Calculated properties

[r²SCAN] IrO5Sc2 (P2/m, No. 10): calculated band gap = 0.0 eV
[r²SCAN] LiSm2Te5Y (C2/c, No. 15): average volume per atom = 34 A^3/atom
[r²SCAN+U] Cd3Fe9O16 (Pm, No. 6): average volume per atom = 12 A^3/atom
[a learned potential, on a structure that the potential relaxed and DFT didn't] Al7Ta6 (R-3m, No. 166): V_MLIP (MLIP-relaxed geometry, not DFT-relaxed) = 16.01 A^3/atom, E_f (MLIP energy and geometry, not DFT-relaxed) = -0.280 eV per atom, machine-learned force field energy above the hull of competing phases (MLFF-optimised geometry, not optimised by DFT) = 30 meV per atom
[r²SCAN] V3BC2 (Pmma): calculated band gap = 0.0 eV
[r²SCAN] CrFeGe (Pnma, No. 62), without spin polarization: average volume per atom = 12 A^3/atom
[r²SCAN+U+rVV10] Co3MoO8Te (P21212, No. 18): average volume per atom = 12 A^3/atom
[r²SCAN+U] alpha-iron(III) fluoride: G = 37 GPa, E = 75 GPa
[r²SCAN+U] Cs2Cu3F11Sb (Cm, No. 8): average volume per atom = 17 A^3/atom
[r²SCAN+rVV10] BiCu2V (Pmm2, No. 25): heat of formation = 0.0 eV per atom
[r²SCAN] Co2In2Si3 (R-3m, No. 166): net magnetic moment μ = 0.0 μB per atom
[r²SCAN] WNiRu (P4/nmm): density = 14.05 g/cm^3, decomposition energy ΔE_d (compound minus competing phases) = 179 meV per atom, E_coh = 6.18 eV per atom, density of states at the Fermi level = 0.70 per eV per atom
[r²SCAN] MnN3Th (Pm-3m, No. 221) (remark: the magnetic order is undecided): largest atom-resolved magnetic moment = 2.12 Bohr magnetons, spontaneous magnetization = 0.00 T, abs(P(E_F)) = 0.00 %, energy gain of the FM state over the most stable alternative spin configuration = -139 meV per magnetic atom
[PBEsol] δ-Ni2Al3 (P-3m1): average volume per atom = 13 A^3/atom
[PBEsol] CoRhSr2 (R3m, No. 160): heat of formation = 0.0 eV per atom
[r²SCAN] C2Mn4Mo (C2/c, No. 15): density = 7.18 g/cm^3, decomposition energy ΔE_d (compound minus competing phases) = 100 meV per atom, E_coh = 4.82 eV per atom, density of states at the Fermi level = 0.41 per eV per atom
[r²SCAN] Cu2S3Si (Cmc21, No. 36): G = 40 GPa, E = 104 GPa
[r²SCAN+rVV10] Y2Rh3AuHg2 (P-4m2): heat of formation = -0.6 eV per atom
[r²SCAN] FeRu4AlB2 (P-6m2): largest atom-resolved magnetic moment = 3.10 Bohr magnetons, spontaneous magnetization = 0.00 T, abs(P(E_F)) = 0.00 %, energy gain of the FM state over the most stable alternative spin configuration = -120 meV per magnetic atom
[r²SCAN with spin-orbit coupling] Sb2Si3S6 (P-1): r2SCAN Rashba fraction of the CBM spin texture = 0.00 %, valence-band-edge valley splitting calculated with r²SCAN = 0.000 meV
[r²SCAN] N4WZr2 (P63/mmc, No. 194): average volume per atom = 12 A^3/atom
[r²SCAN] CrGeTi (Pnma, No. 62): heat of formation = -0.4 eV per atom
[r²SCAN] Ta2NbO8 (P2): decomposition energy ΔE_d (compound minus competing phases) = 41 meV per atom
[r²SCAN+rVV10] CoF4Se2Y2 (P-1, No. 2): average volume per atom = 16 A^3/atom